Q: What does PBEsol give for CaF2 (Fm-3m) (-1.5% biaxial strain in the (001) plane)?
A: The lowest zone-center optical phonon frequency (negative if imaginary) is 267.8 1/cm, the direction-averaged lattice contribution to the thermal conductivity at 300 K is 11.75 W m-1 K-1, the phonon thermal conductivity perpendicular to the c-axis at 300 K is 11.81 W m-1 K-1, the c-axis lattice thermal conductivity at 300 K is 11.63 W m-1 K-1 and the Tr(κL)/3 at 300 K with zero isotopic mass variance is 11.82 W m-1 K-1.
When unstrained CaF2 (fluorite, Fm-3m) is measured, the thermal conductivity is 9.7 W/(m K) (300 K), the thermal conductivity is 10 W/(m K) (273 K) and the thermal conductivity is 9.5 W/(m K) (298 K, natural).